[GFN1-xTB (tight binding)] Co2GeNi2Si3 (Pm): volume per atom = 13 Å³/atom
[revPBE] Co3GePdSi (Pm): net magnetization = 0.3 μB/atom
[MACE-MPA-0 (machine-learned potential)] thallium gallium ditelluride (I4/mcm), -3% axial strain in the [001] direction (remark: without LO-TO splitting): highest-frequency Γ mode without LO–TO splitting = 207 1/cm
[PET-OMat-S (machine-learned potential)] C3Ta2W (P-3m1): minimum optical phonon frequency ω_min at the Γ point (imaginary modes negative) = 69.65 1/cm